First-principles data

Formula, System, Functional, Remark, Result
the gas-phase reaction Sn(hmds)2 → Sn(hmds) + hmds, hmds: bis(trimethylsilyl)amido, a collision-limit estimate on ωB97M(2)//PBE0-D3(BJ), not checked against measurements, log10 of an upper bound on the high-pressure rate constant in s⁻¹ at 200 °C -14.4; log10 of an upper bound on the high-pressure rate constant in s⁻¹ at 300 °C -7.9; log10 of an upper bound on the high-pressure rate constant in s⁻¹ at 400 °C -3.4
bare (111) face of copper, "N,N-dimethylaniline adsorbed, 0.88 nm² supercell, gas pressure 10 Pa", transition-state theory on rev-vdW-DF2//r2SCAN+rVV10, this method missed its lab check on desorption, "log10 of the equilibrium site occupancy (fraction of sites) by the intact molecule at 250 °C, neglecting reactions -4.6"
decomposition of adsorbed Al(CH₃CH(CH₂)CH₃)2(Me-amd) to adsorbed Al(CH₃CH(CH₂)CH₃)(Me-amd) and CH₃CH(CH₂)CH₃ on the (110) surface of NiAl terminated by aluminum and nickel, "Me-amd: N,N'-dimethylacetamidinate", harmonic transition-state theory on RPBE//rev-vdW-DF2, "the reactant is unbound in this method, so this means little", log10 of the forward rate constant in s⁻¹ at 200 °C 10.1; log10 of the forward rate constant in s⁻¹ at 300 °C 10.7; log10 of the forward rate constant in s⁻¹ at 400 °C 11.1
*MoF₆ + *H → *MoF₅ + *HF on Mo(111), -, r2SCAN+rVV10//rev-vdW-DF2, "the same calculation in rev-vdW-DF2 missed its lab check; only an estimate, as no saddle converged; further bonds break past the saddle", transition-state energy relative to the separately adsorbed reactants 0.02 eV